Within r2SCAN, Ta2Mn3Ru (P63/mmc) is found to have a log moment slope with log volume of 2.22 and a hydrostatic bulk modulus of 176 GPa.
NaTlFe2Br8 (C2/m) was studied in r2SCAN+U+rVV10, where its gap slope with pressure equals -136 meV/GPa, its calculated gap slope with log volume equals 1.60 eV, its calculated least direct gap slope with log volume equals 1.29 eV, its log moment slope with log volume equals 0.03 and its hydrostatic bulk modulus equals 11.8 GPa.
Within r2SCAN, PtTiZr (Imma) is found to have an electrons per atom (filled shells, Zr 4d) of 3.1, a band centre from the Fermi level (filled shells, Zr 4d) of -1.83 eV, an electrons per atom (filled shells, Ti 3d) of 2.9, a band centre from the Fermi level (filled shells, Ti 3d) of -1.78 eV, an electrons per atom (filled shells, Pt 5d) of 8.8 and a band centre from the Fermi level (filled shells, Pt 5d) of -4.37 eV.
AlLaPd (P-62m) was studied in r2SCAN, where its unscreened plasma energy of free electrons equals 3.04 eV, its least unscreened plasma energy over polarisations equals 2.57 eV, its lowest plasmon equals 12.81 eV, its plasmonic quality −ε1/ε2 at 633 nm equals 0.03, its sunlight absorbed by an opaque piece equals 42 % and its daylight through a 10 nm film equals 24 %.
Within r2SCAN, Sr2Pd6AuGe (C2/m) is found to have a formation energy of -0.55 eV per atom.
Ag₇NO₁₁ (Fmm2) was studied in r2SCAN, where its nearest neighbours (N–O) equals 1.25 Å and its nearest neighbours (Ag–O) equals 2.05 Å.
Within r2SCAN, PdSb₇Zr₃ (Pnma) is found to have a nearest neighbours (Pd–Sb) of 2.69 Å and a nearest neighbours (Zr–Sb) of 2.98 Å.
C6H4PbS2 (P21/c) was studied in r2SCAN with spin–orbit coupling, where its valence spin splitting equals 0.00 meV, its valence spin splitting coefficient α equals 0.00 eV Å, its conduction spin splitting equals 0.00 meV and its conduction spin splitting coefficient α equals 0.00 eV Å.
La4Bi2Te (I-42d) was studied in r2SCAN+rVV10, where its interband ε2 (0.5 eV) equals 54, its interband ε2 (0.75 eV) equals 48, its interband ε2 (1 eV) equals 26, its interband ε2 (1.25 eV) equals 16, its interband ε2 (1.5 eV) equals 10 and its interband ε2 (2 eV) equals 4.9.
Within r2SCAN+U, BaCo₄O₇Yb (Cc) is found to have a site moments (Yb) of 0.91 μB.
Within r2SCAN with spin–orbit coupling, Br₆Fr₂KTl (Fm-3m) is found to have a valence spin splitting of 0.00 meV, a valence spin splitting coefficient α of 0.00 eV Å, a conduction spin splitting of 0.00 meV and a conduction spin splitting coefficient α of 0.00 eV Å.
CeGe₂Ni₂ (I4/mmm) was studied in r2SCAN, where its unscreened plasma energy of free electrons equals 3.27 eV, its least unscreened plasma energy over polarisations equals 3.22 eV, its lowest plasmon equals 16.03 eV, its plasmonic quality −ε1/ε2 at 633 nm equals 0.24, its sunlight absorbed by an opaque piece equals 46 % and its daylight through a 10 nm film equals 43 %.
Within r2SCAN, double perovskite Ca₂InO₆Ta is found to have an energy above hull of 0.0 meV/atom, a cohesive energy of 6.14 eV/atom, a density of 6.28 g/cm³ and a formation energy with spin-orbit coupling of -2.979 eV/atom.
Within r2SCAN+rVV10 shifted to the HSE06 gap, Cs₄P₂Pt (R-3m) is found to have a refractive index at long wavelengths of 2.55, an electronic permittivity of 6.48, a birefringence at long wavelengths of 0.964, a birefringence at 589 nm of 1.960, an onset of direct absorption at 1 per μm of 1.17 eV and a calculated onset above band gap of 0.18 eV.
Within r2SCAN, CuIO₂Sr₂ (R-3m) is found to have a mean Bader basin volume (Sr) of 19.2 Å³, a mean Bader basin volume (Cu) of 24.5 Å³, a mean Bader basin volume (O) of 18.0 Å³ and a mean Bader basin volume (I) of 44.8 Å³.
bismuth oxytelluride (Bi₂O₂Te) (I4/mmm) was studied in r2SCAN, where its mean Bader charge (Bi) equals 1.69 e, its mean Bader charge (O) equals -1.24 e and its mean Bader charge (Te) equals -0.90 e.